Calculated properties

Calculations on trigonal Tm6MnGe2S14 [P3] with PBE (remark: 4f levels left out) yield a computed k-mesh bandgap (can be wider than the actual bandgap, values under 0.1 eV given as 0) of 0.88 eV.
Calculations on orthorhombic VFeP [Pnma] with PBE yield a computed k-mesh bandgap (can be wider than the actual bandgap, values under 0.1 eV given as 0) of 0.00 eV.
Calculations on trigonal SrCa3V2O9 [P-3m1] with PBE+U yield a computed k-mesh bandgap (can be wider than the actual bandgap, values under 0.1 eV given as 0) of 1.69 eV.
With PBE+U, we obtain for monoclinic Ba3V2AlO9 [Cm] a computed k-mesh bandgap (can be wider than the actual bandgap, values under 0.1 eV given as 0) of 1.30 eV.
With PBE+U, we obtain for RbCoGe3O8 [C2] a computed k-mesh bandgap (can be wider than the actual bandgap, values under 0.1 eV given as 0) of 1.80 eV.
With r2SCAN, we obtain for monoclinic LiCaCoF6 [Cc] a computed k-mesh bandgap (can be wider than the actual bandgap, values under 0.1 eV given as 0) of 1.13 eV.
With PBE+U, we obtain for orthorhombic Tl2Ni2Si2O7 [Ama2] a computed k-mesh bandgap (can be wider than the actual bandgap, values under 0.1 eV given as 0) of 2.76 eV.
With PBE, we obtain for rhombohedral ErSmMn3Co14 [R3m] (remark: 4f levels left out) a computed k-mesh bandgap (can be wider than the actual bandgap, values under 0.1 eV given as 0) of 0.00 eV.
With PBE, we obtain for monoclinic CrRe7Ge14 [Cm] a computed k-mesh bandgap (can be wider than the actual bandgap, values under 0.1 eV given as 0) of 0.00 eV.
Calculations on triclinic Sr5Cr2V3O14 [P1] with r2SCAN yield a computed k-mesh bandgap (can be wider than the actual bandgap, values under 0.1 eV given as 0) of 0.00 eV.
With r2SCAN, we obtain for triclinic PbNiAsO4 [P-1] a computed k-mesh bandgap (can be wider than the actual bandgap, values under 0.1 eV given as 0) of 0.83 eV.
Calculations on triclinic BaCo2Ge2O8 [P1] with PBE+U yield a computed k-mesh bandgap (can be wider than the actual bandgap, values under 0.1 eV given as 0) of 1.56 eV.
Calculations on MnSi2O5 [C2/c] with PBE+U yield a computed k-mesh bandgap (can be wider than the actual bandgap, values under 0.1 eV given as 0) of 3.82 eV.
Calculations on orthorhombic Tb2EuZn11 [Immm] with PBE+U (remark: 4f levels left out) yield a computed k-mesh bandgap (can be wider than the actual bandgap, values under 0.1 eV given as 0) of 0.00 eV.
With r2SCAN, we obtain for cubic IrMn3F12 [Im-3m] a computed k-mesh bandgap (can be wider than the actual bandgap, values under 0.1 eV given as 0) of 0.00 eV.
Calculations on hexagonal SmCrSn3 [P6_3/mmc] with PBE (remark: 4f levels left out) yield a computed k-mesh bandgap (can be wider than the actual bandgap, values under 0.1 eV given as 0) of 0.00 eV.
Calculations on tetragonal Sr2Mg9Gd2Au7 [P-4m2] with PBE+U yield a computed k-mesh bandgap (can be wider than the actual bandgap, values under 0.1 eV given as 0) of 0.00 eV.
With r2SCAN, we obtain for rhombohedral Ca7MnPt2O12 [R32] a computed k-mesh bandgap (can be wider than the actual bandgap, values under 0.1 eV given as 0) of 2.09 eV.
Calculations on tetragonal Ca3FeO4F [I4/mcm] with r2SCAN yield a computed k-mesh bandgap (can be wider than the actual bandgap, values under 0.1 eV given as 0) of 2.45 eV.
Calculations on monoclinic V7SbO12 [C2/m] with PBE+U yield a computed k-mesh bandgap (can be wider than the actual bandgap, values under 0.1 eV given as 0) of 0.71 eV.
Calculations on trigonal Ca5Cr5O14 [P-3m1] with PBE+U yield a computed k-mesh bandgap (can be wider than the actual bandgap, values under 0.1 eV given as 0) of 0.00 eV.
With PBE+U, we obtain for orthorhombic CaAg2CrF7 [Ima2] a computed k-mesh bandgap (can be wider than the actual bandgap, values under 0.1 eV given as 0) of 1.93 eV.
Calculations on orthorhombic Gd2OsC4 [Ibam] with PBE+U yield a computed k-mesh bandgap (can be wider than the actual bandgap, values under 0.1 eV given as 0) of 0.00 eV.
With PBE+U, we obtain for orthorhombic EuErLuO4 [Pnma] (remark: 4f levels left out) a computed k-mesh bandgap (can be wider than the actual bandgap, values under 0.1 eV given as 0) of 1.60 eV.